Simulation summary

Compound & Space group & Theory & DOS within ~0.4 eV of E$_{F}$ [states/eV per atom] \\
\hline
Ac$_{4}$CoCl$_{5}$ & C2/m, no. 12 & MVS & 0.370 \\
Mo$_{2}$CrIr$_{5}$ & Amm2, no. 38 & HSE06 & 0.481 \\